Calculated properties

As measured, AlP (F-43m) has an electronic permittivity of 7.5 (300 K).
Q: What does GGA-PBE give for wurtzite aluminum phosphide?
A: The lowest optical phonon at the zone centre (negative if imaginary) is 105.2 cm⁻¹ and the mean electronic relative permittivity is 8.178.

Task: estimate the GGA-PBE result for Cd5HgTe6 in C2/m.
Answer: lowest optical phonon at the zone centre (negative if imaginary) -81.14 cm⁻¹

Task: estimate the SevenNet-0 (machine-learned potential) result for TiSiN2O in Cc, #9.
Answer: lowest optical phonon at the zone centre (negative if imaginary) 130.8 cm⁻¹

Q: What does PET-OMAD-S+D3(BJ) (machine-learned potential) give for Ga6P4SbAs in Cm, #8?
A: The lowest optical phonon at the zone centre (negative if imaginary) is 60.45 cm⁻¹.